DFT results

compound & case & functional & remark & oxygen–oxygen bond length [Å] & harmonic frequency of the defect's highest localized mode with the host clamped [cm-1] & mean atoms-in-molecules (AIM) charge of that oxygen [e] \\
\hline
interstitial O in amorphous In-Ga-Zn oxide (In:Ga:Zn = 2:3:1) & charge 0, as a peroxide ion, with O bonded to Ga at 1.94 Å, In at 2.12 Å, and O bonded to Ga at 2.00 Å, In at 2.61 Å & DFT (r2SCAN) & a learned potential made the glass & 1.488 & 826 & -0.73 \\
an interstitial O2 molecule in amorphous In-Ga-Zn oxide (In:Ga:Zn = 1:1:2) & charge -1, as a superoxide ion, with O bonded to In at 2.16 Å, and O bonded to Ga at 2.28 Å, Zn at 2.43 Å & DFT (r2SCAN) & a learned potential made the glass & 1.331 & 1138 & -0.42 \\
molecular O2 trapped interstitially in an amorphous In/Ga/Zn oxide, In:Ga:Zn = 3:2:1 & charge -2, as a peroxide ion, with O bonded to In at 2.18 Å, In at 2.22 Å, and O bonded to Ga at 1.98 Å, Ga at 2.00 Å, In at 2.64 Å & DFT (r2SCAN) & a learned potential made the glass & 1.467 & 901 & -0.73 \\
peroxide defect formed by hole self-trapping (charge state +2) in amorphous In-Ga-Zn-O (In:Ga:Zn = 1:3:2) & charge +2, as a peroxide ion, with O bonded to Zn at 1.94 Å, Zn at 2.06 Å, and O bonded to Zn at 2.04 Å, Zn at 2.11 Å, In at 2.26 Å & DFT (r2SCAN) & a learned potential made the glass; the holes would rather be in the valence band & 1.533 & 784 & -0.71 \\
O2 interstitial in amorphous InGaZnO4 with a low mass density of 5.24 g cm⁻³ & charge -2, as a peroxide ion, with O bonded to In at 2.17 Å, In at 2.43 Å, and O bonded to Zn at 1.97 Å, Zn at 2.21 Å & DFT (r2SCAN) & a learned potential made the glass & 1.509 & 816 & -0.71 \\
interstitial molecular O2 in amorphous indium zinc oxide (In:Zn = 1:3) & charge 0, as a triplet O2 molecule, with O bonded to Zn at 2.23 Å, and O bonded to In at 2.48 Å & DFT (r2SCAN) & a learned potential made the glass & 1.232 & 1361 & -0.15 \\
molecular O2 trapped interstitially in an amorphous In/Ga/Zn oxide, In:Ga:Zn = 4:1:1 & charge -1, as a superoxide ion, with O bonded to Zn at 2.11 Å, and O bonded to Ga at 1.99 Å, In at 2.47 Å & DFT (r2SCAN) & a learned potential made the glass & 1.329 & 1121 & -0.43 \\
interstitial molecular O2 in amorphous gallium zinc oxide (Ga:Zn = 1:2) & charge -1, as a superoxide ion, with O bonded to Zn at 2.05 Å, and O bonded to Zn at 2.16 Å & DFT (r2SCAN) & a learned potential made the glass & 1.329 & 1171 & -0.38 \\
interstitial molecular O2 in amorphous gallium zinc oxide (Ga:Zn = 1:1) & defect charge state 0, spin-1 O2 molecule, neither O metal-bound & DFT (r2SCAN) & a learned potential made the glass & 1.207 & 1578 & -0.05 \\
molecular O2 trapped interstitially in an amorphous In/Ga/Zn oxide, In:Ga:Zn = 2:1:1 & charge -2, as a peroxide ion, with O bonded to In at 2.27 Å, In at 2.32 Å, and O bonded to In at 2.14 Å & DFT (r2SCAN) & a learned potential made the glass & 1.497 & 828 & -0.71 \\
interstitial molecular O2 in amorphous indium zinc oxide (In:Zn = 1:1) & charge -2, as a peroxide ion, with O bonded to Zn at 2.04 Å, Zn at 2.07 Å, In at 2.21 Å, and O bonded to In at 2.31 Å & DFT (r2SCAN) & a learned potential made the glass & 1.497 & 824 & -0.72 \\
self-trapped holes (a peroxide at charge +2) in amorphous In-Ga-Zn oxide (In:Ga:Zn = 3:1:2) & charge +2, as a peroxide ion, with O bonded to Ga at 1.89 Å, Zn at 2.24 Å, and O bonded to Zn at 2.05 Å, Zn at 2.14 Å, In at 2.32 Å & DFT (r2SCAN) & a learned potential made the glass; the holes would rather be in the valence band & 1.500 & 817 & -0.70 \\
interstitial molecular O2 in amorphous indium zinc oxide (In:Zn = 5:1) & charge -2, as a peroxide ion, with O bonded to In at 2.34 Å, In at 2.37 Å, In at 2.38 Å, and O bonded to In at 2.23 Å & DFT (r2SCAN) & a learned potential made the glass & 1.488 & 843 & -0.72 \\
interstitial molecular O2 in amorphous gallium zinc oxide (Ga:Zn = 5:1) & charge -1, as a superoxide ion, with O bonded to Ga at 2.20 Å, and O bonded to Ga at 2.02 Å & DFT (r2SCAN) & a learned potential made the glass & 1.316 & 1210 & -0.39 \\
interstitial O in non-crystalline In-Zn oxide of metal ratio In:Zn = 2:1 & charge 0, as a peroxide ion, with O bonded to In at 2.26 Å, In at 2.31 Å, In at 2.34 Å, and O bonded to In at 2.22 Å, In at 2.33 Å, Zn at 2.47 Å & DFT (r2SCAN) & a learned potential made the glass & 1.464 & 907 & -0.71 \\
peroxide defect formed by hole self-trapping (charge state +2) in amorphous In-Ga-Zn-O (In:Ga:Zn = 1:3:6) & charge +2, as a peroxide ion, with O bonded to Zn at 2.00 Å, Ga at 2.04 Å, Zn at 2.38 Å, and O bonded to Zn at 2.00 Å, Zn at 2.19 Å, Zn at 2.27 Å & DFT (r2SCAN) & a learned potential made the glass; the holes would rather be in the valence band & 1.513 & 761 & -0.71 \\
interstitial molecular O2 in amorphous indium zinc oxide (In:Zn = 1:2) & charge -1, as a superoxide ion, with O bonded to Zn at 2.11 Å, Zn at 2.16 Å, and O bonded to In at 2.28 Å & DFT (r2SCAN) & a learned potential made the glass & 1.328 & 1150 & -0.42 \\
(O2)_i in a-In2O3 & charge -1, as a superoxide ion, with O bonded to In at 2.30 Å, In at 2.30 Å, and O bonded to In at 2.43 Å, In at 2.49 Å & DFT (r2SCAN) & a learned potential made the glass & 1.332 & 1129 & -0.43 \\
interstitial molecular O2 in amorphous indium gallium oxide (In:Ga = 1:2) & charge -2, as a peroxide ion, with O bonded to Ga at 1.92 Å, and O bonded to Ga at 1.99 Å, Ga at 2.01 Å & DFT (r2SCAN) & a learned potential made the glass & 1.471 & 894 & -0.71 \\
interstitial O in amorphous In-Ga oxide (In:Ga = 2:1) & charge 0, as a peroxide ion, with O bonded to Ga at 2.14 Å, In at 2.24 Å, In at 2.44 Å, and O bonded to Ga at 2.05 Å, In at 2.23 Å, In at 2.40 Å, In at 2.63 Å & DFT (r2SCAN) & a learned potential made the glass & 1.501 & 871 & -0.74 \\
amorphous indium gallium zinc oxide (In:Ga:Zn = 3:1:1 in atomic ratio) with interstitial oxygen & charge 0, as a peroxide ion, with O bonded to Zn at 1.96 Å, In at 2.22 Å, In at 2.26 Å, and O bonded to Ga at 2.03 Å, Zn at 2.05 Å, In at 2.59 Å & DFT (r2SCAN) & a learned potential made the glass & 1.487 & 851 & -0.72 \\
interstitial molecular O2 in amorphous indium zinc oxide (In:Zn = 1:5) & charge -1, as a superoxide ion, with O bonded to Zn at 2.04 Å, Zn at 2.27 Å, and O bonded to Zn at 2.16 Å, Zn at 2.42 Å & DFT (r2SCAN) & a learned potential made the glass & 1.330 & 1138 & -0.42 \\
peroxide defect formed by hole self-trapping (charge state +2) in amorphous In-Ga-Zn-O (In:Ga:Zn = 1:4:1) & charge +2, as a peroxide ion, with O bonded to In at 2.16 Å, Ga at 2.17 Å, and O bonded to Ga at 1.88 Å, Zn at 2.14 Å, Ga at 2.31 Å & DFT (r2SCAN) & a learned potential made the glass & 1.495 & 864 & -0.71 \\
molecular O2 trapped interstitially in an amorphous In/Ga/Zn oxide, In:Ga:Zn = 1:2:1 & charge -1, as a superoxide ion, with O bonded to In at 2.40 Å, and O bonded to Ga at 2.29 Å, In at 2.50 Å & DFT (r2SCAN) & a learned potential made the glass & 1.326 & 1181 & -0.41 \\